First-principles data

Compound  Case  Functional  Remark  Result
layered hexagonal (held flat) GaN with Er on 16.7% of the cation sites  stress-free, one quasi-random Ga40Er8N48 cell  r²SCAN+rVV10  -  volume per cation site 23.84 Å^3; lattice parameter ratio c/a 1.383
ZrO₂ (Pca2₁) doped with Ti at 6.25% of the cation sublattice  (001) film, +3% epitaxial strain, one Zr₃₀Ti₂O₆₄ SQS supercell  r²SCAN+rVV10  -  volume per cation site 35.17 Å^3; average anion off-centring along the polar direction, relative to the fluorite sites 0.210 Å; average in-plane stress (positive = tensile, negative = compressive) 9.3 GPa
zinc blende Ga0.75Sc0.25N with Y on 8.33% of the cation sites  stress-free, one quasi-random Ga32Sc12Y4N48 cell  r²SCAN+rVV10  -  volume per cation site 25.06 Å^3
Zn and V co-doped wurtzite AlN (33.3% and 16.7% of cation sites, respectively)  cell relaxed to zero stress, single Al₂₄Zn₁₆V₈N₄₈ SQS, all units switched together via the layered hexagonal phase  r²SCAN+rVV10  -  VTS per cation 20.77 Å^3; ratio of lattice constants c/a at the transition state 1.310; calculated band-gap energy (at the transition state) 0.42 eV
rock salt GaN with Mg on 12.5% of the cation sites and Zr on 12.5% of the cation sites  stress-free, one quasi-random Ga36Mg6Zr6N48 cell  r²SCAN+rVV10  -  volume per cation site 19.72 Å^3
polar orthorhombic (Pca21) ZrO2 with Al on 6.25% of the cation sites, compensating vacancies on 1.56% of the O sites and uncompensated vacancies on 1.56% of the O sites  stress-free, one quasi-random Zr30Al2O62 cell, uniform polarization reversal with oxygen crossing the cation planes, through Pbcm  r²SCAN+rVV10  -  VTS per cation 32.66 Å^3; calculated band-gap energy (at the transition state) 1.33 eV
polar orthorhombic HfO₂ (space group 29) with cation-site Al at 6.25% and compensating O vacancies on 1.56% of the O sublattice  film orientation (111), biaxial strain +1%, one Hf₃₀Al₂O₆₃ SQS, switching path: uniform, via tetragonal  r²SCAN+rVV10  the tetragonal structure is distorted  VTS per cation 33.41 Å^3; calculated band-gap energy (at the transition state) 4.36 eV
antipolar orthorhombic (Pbca) ZrO2 with Y on 6.25% of the cation sites and compensating vacancies on 1.56% of the O sites  clamped to the polar phase's (111) plane at +1% biaxial strain, in its own lowest orientation, one quasi-random Zr30Y2O63 cell  r²SCAN+rVV10  -  volume per cation site 34.44 Å^3; average in-plane stress (positive = tensile, negative = compressive) 3.9 GPa
zinc blende GaN doped with 8.33% La on the cation sites  fully relaxed Ga₄₄La₄N₄₈ supercell, one special quasi-random structure  r²SCAN+rVV10  -  volume per cation site 23.94 Å^3
wurtzite AlN alloyed with Y at 16.7% of the cation sites  fully relaxed Al₄₀Y₈N₄₈ supercell, one special quasi-random structure  r²SCAN+rVV10  -  volume per cation site 22.84 Å^3; lattice parameter ratio c/a 1.574; mean internal coordinate u 0.3868
polar orthorhombic (Pca21) ZrO2 with Ce on 6.25% of the cation sites  (111) film at -3% biaxial strain, one quasi-random Zr30Ce2O64 cell, uniform polarization reversal with the polar and spacer layers swapping roles  r²SCAN+rVV10  -  VTS per cation 33.73 Å^3; calculated band-gap energy (at the transition state) 2.57 eV
polar orthorhombic Hf₀.₅Zr₀.₅O₂ (space group 29) with cation-site Sc at 6.25% and compensating O vacancies on 1.56% of the O sublattice  (001) film, εxx = εyy = +1%, single SQS cell (Hf₁₅Zr₁₅Sc₂O₆₃), lowest unconstrained switching pathway found, 32 f.u. switched  r²SCAN+rVV10  -  VTS per cation 34.28 Å^3; calculated band-gap energy (at the transition state) 3.96 eV